Formula & Symmetry & System & Functional & Static refractive index (HSE06, independent-particle approximation) & Long-wavelength birefringence in the independent-particle approximation with HSE06 bands & measured \\
\hline
Ca5(BO3)3F & Cm & wavelength: 589 & HSE06 with independent particles, at long wavelengths & 1.62 & 0.039 & size of the birefringence 0.053 (single crystal, at 589 nm) \\